Calculated properties

[DFT-PBEsol] Y3N2S (P-3m1), wavelength: 555, thickness: 200: least plasma energy over polarisations = 2.10 eV, ratio of the second-greatest to the greatest of the three principal plasma energies = 1, width of the clear window above the lowest plasmon = 0.00 eV, reflectance at 555 nm = 11 %, plasmonic quality −ε1/ε2 at 555 nm = 0.00, lightness L* = 43
[DFT-r2SCAN] MnSiN2 (Pca21): density = 4.34 g/cm³, energy above competing phases = -52 meV/atom, cohesive energy = 5.41 eV/atom [experiment: MnSiN2 (β-NaFeO2 type, Pna21): density = 4.22 g/cm³ (directly measured, not X-ray)]
[DFT-r2SCAN] Al4NiCaGe2(10-14) slab (R-3m), no spin: surface energy = 0.98 J/m²
[DFT-PBEsol] PtYSbO6 (P312): energy of formation = -1.84 eV per atom
[DFT-r2SCAN] K4MgP14 (C2/c), no spin: energy of formation = -0.43 eV per atom
[DFT-HSE06] Al6LiSi (R-3m): calculated band gap = 0.00 eV
[DFT-r2SCAN] Mg2MnPd3Te3 (Imm2) (remark: the magnetic order is undecided): largest atomic moment = 4.36 μB, magnetisation = 0.00 T, size of the spin polarisation at Fermi level = 0.00 %, lead of parallel spins over the best other order = -3 meV per magnetic atom
[Boltzmann equation in PET-MAD, on a structure that the potential relaxed and DFT didn't, with Pt's mass set to 106.4] PtNiO2 (Pmmm), temperature: 300, mass of: Pt, mass: 106.4: mean lattice thermal conductivity at 300 K by the Boltzmann equation in a learned potential, with one element's mass changed = 134.59 W/(m K), lattice thermal conductivity in its best direction at 300 K by the Boltzmann equation in a learned potential, with one element's mass changed = 144.43 W/(m K), lattice thermal conductivity in its worst direction at 300 K by the Boltzmann equation in a learned potential, with one element's mass changed = 118.35 W/(m K), ratio of the best direction's lattice thermal conductivity to the worst's at 300 K by the Boltzmann equation in a learned potential, with one element's mass changed = 1.22, mean lattice thermal conductivity with one isotope of each element at 300 K by the Boltzmann equation in a learned potential, with one element's mass changed = 146.35 W/(m K), mean width of the phonons, as a share of their frequency, at 300 K by the Boltzmann equation in a learned potential, with one element's mass changed = 0.34 %